| Compound | Case | Theory | Remark | Migration barrier of the pair of substitutional Cr and a vacancy on Cu sites (along [-101]) [eV] | Migration barrier of the pair of substitutional Cr and a vacancy on Cu sites (along [1-21]) [eV] | Migration barrier of the Cr interstitial or interstitialcy (along [-101]) [eV] | Migration barrier of the Cr interstitial or interstitialcy (along [1-21]) [eV] |
|---|---|---|---|---|---|---|---|
| interfacial diffusion of Cr at the Cu(111)/β-Si3N4(0001) coincidence interface | matched at 9:1 surface cells, rotated by 0°, Si3N4 strained by -0.3% and -0.3% | DFT (PBEsol) | the same calculation in r2SCAN missed its lab check; an idealized interface | 1.21 | 1.21 | 2.02 | 2.02 |